Within r2SCAN+rVV10, HfCl4 adsorbed on a full inhibitor layer of C6H6 (bound by C6H6 → C6H6*; 2.5 per nm²) on clean Ru(0001) surface (1.57 nm² cell) is found to have a shortest distance from the molecule's Hf to an inhibitor's C of 2.94 Å, a height of the precursor's Hf above the undisturbed layer's top heavy atom of 2.9 Å and a net Bader charge of the adsorbed molecule of -0.07 e. Tetrakis(dimethylamido)hafnium adsorbed on a full inhibitor layer of acetic acid (bound by AcOH + NH2* → C2H3O2* + NH3; 4.3 per nm²) on amorphous Si3N4 with 4.3 NH2 and 4.3 NH per nm² (1.16 nm² cell) was studied in r2SCAN+rVV10 (remark: one patch of a glass that a learned potential made; the slab has a lower form), where its shortest distance from the molecule's Hf to an inhibitor's C equals 3.76 Å, its height of the precursor's Hf above the undisturbed layer's top heavy atom equals 2.0 Å and its net Bader charge of the adsorbed molecule equals 0.03 e. Within r2SCAN+rVV10, HfI4 adsorbed on a full inhibitor layer of pyridine (bound by pyridine → C5H4N* + ½ H2; 4.7 per nm²), less one molecule per cell, on bare W(110) (1.48 nm² cell) (remark: it binds more strongly between the inhibitors) is found to have a shortest distance from the molecule's Hf to an inhibitor's C of 2.54 Å, a height of the precursor's Hf above the undisturbed layer's top heavy atom of 1.3 Å and a net Bader charge of the adsorbed molecule of -0.13 e.